BLYP predicts that BaTi2HfO6 (R32) (at 6 GPa) has a D(E) averaged from about 0.2 eV below to about 0.2 eV above EF of 0.409 states/eV per atom, a near-EF spin polarization of 38.35 % and a maximum site-projected spin moment of 0.566 Bohr magnetons.
PBE gives stannic oxide (P6_222) (at 4 GPa) an electron band mass of 0.38 m_e. In experiments on SnO2 (P42/mnm) at ambient pressure, the electron mass is 0.3 m_e (density-of-states).